{"formula": "Ru(0001) surface with a 1/4 ML p(2×2) oxygen adlayer in hcp hollow sites", "case": "S atom (in OS; bonded to O, and to 2 Ru of the surface) of reacted SOCl2 (split into OS (on Ru) and 2 × Cl (on Ru)), adsorbate coverage of 0.99 per nm²", "xc": "r²SCAN+rVV10", "remark": "other products may be lower", "d(S–O) [Å]": 1.59, "shortest S–Ru bond length to the surface [Å]": 2.29, "max. S-Ru bond length (adsorbate-substrate) [Å]": 2.30, "perpendicular height above the outermost heavy atom of the adsorbate-free substrate [Å]": 0.8}
{"formula": "(111) surface of iridium with 25% of its fcc hollows occupied by oxygen in a 2×2 superstructure", "case": "S atom (bonded to 2 O, and to O of the surface) of intact adsorbed SO2, adsorbate coverage of 0.98 per nm²", "xc": "r²SCAN+rVV10", "remark": "a bond of the surface opens", "d(S–O) [Å]": 1.54, "S–O bond length to the surface [Å]": 1.54, "perpendicular height above the outermost heavy atom of the adsorbate-free substrate [Å]": 1.4}
{"formula": "bare Rh(111)", "case": "S atom (bonded to O and 2 Cl, and to Rh of the surface) of intact adsorbed SOCl2, coverage 1.01 per nm²", "xc": "r²SCAN+rVV10", "remark": "at best metastable, as a reacted form is lower", "d(S–O) [Å]": 1.49, "S-Cl bond length (min) [Å]": 2.15, "maximum S–Cl bond length [Å]": 2.16, "S–Rh bond length to the surface [Å]": 2.11, "perpendicular height above the outermost heavy atom of the adsorbate-free substrate [Å]": 2.1}
{"formula": "hydroxylated (1̄11) face of monoclinic-phase HfO₂ bearing 2.3 terminal and 2.3 bridging OH groups per square nanometer", "case": "S atom (in ClOS; bonded to O and Cl, and to O of the surface) of reacted SOCl2 (split into ClOS (on Hf and O) and Cl (on Hf)), adsorbate coverage of 0.76 per nm²", "xc": "r²SCAN+rVV10", "remark": "other products may be lower", "d(S–O) [Å]": 1.47, "d(S–Cl) [Å]": 2.36, "S–O bond length to the surface [Å]": 1.50, "perpendicular height above the outermost heavy atom of the adsorbate-free substrate [Å]": 1.1}